Calculated properties

Crystal	Space group	Method	Result
Y2NiSe	Cmcm	DFT-r2SCAN	avg. Bader vol. (Y) 16.6 Å^3; avg. Bader vol. (Ni) 25.2 Å^3; avg. Bader vol. (Se) 30.5 Å^3
PdS$_2$O$_6$F$_2$ (palladium(II) fluorosulfate)	P$\bar{3}$	r2SCAN+rVV10	VBM offset between the two spin channels 0.64 eV; opposite-spin conduction band edge above the CBM 3.09 eV